Within r²SCAN, B on Si's site with added H near the interface of pseudomorphic Si0.75Ge0.25 on Si(001) (3.4 Å into the Si from interface 1) (remark: one site in one model; a metastable level in HSE06; the passivant doesn't stay bonded at the defect; the same calculation in HSE06 missed its lab check) is found to have a transition level above valence band of Si0.75Ge0.25 (-1/-2) of 0.27 eV.
Within r²SCAN, the H interstitial at the SiO2/Si0.75Ge0.25(001) interface (Si0.75Ge0.25 strained to Si) (0.9 Å into the amorphous SiO2 from interface 2, bonded to 1 O at charge +1, bonded to 1 Si at charge -1) (remark: one site in one model; its rebonding leaves an atom further out short of a bond; the same calculation in HSE06 missed its lab check) is found to have a transition level above valence band of Si0.75Ge0.25 (+1/0) of 0.18 eV.
Within HISS, P on Si's site with added H near the HfO2/SiO2/Si0.75Ge0.25(001) interface, with Si0.75Ge0.25 strained to Si (7.3 Å into the Si0.75Ge0.25 from interface 1, the upper (001) face of Si0.75Ge0.25 against SiO2) (remark: one site in one model; a metastable level in HSE06; the passivant doesn't stay bonded at the defect; the same calculation in HSE06 missed its lab check) is found to have a transition level above valence band of Si0.75Ge0.25 (+2/+1) of 0.42 eV.